Computed values

## Sn substituting for Ni at the Σ9 (221)[1-10] symmetric tilt grain boundary in CsCl-type NiAl, 1.35 solute atoms per nm²
r²SCAN results
remark: a lower structure may exist
minimum Sn-Ni distance: 2.49 Å
minimum Sn-Al distance: 2.62 Å
Bader charge of the Sn solute: -1.05 e
GB expansion along the plane normal, referenced to the clean GB: 0.18 Å